Calculations on rhombohedral BiSb3 (R-3m) with r2SCAN yield a theoretical density of 7.16 g cm⁻³, a decomposition energy (negative if stable) of 5 meV/atom, a crystal binding energy relative to isolated atoms of 2.48 eV/atom and a total DOS at the Fermi energy of 0.078 per eV per atom.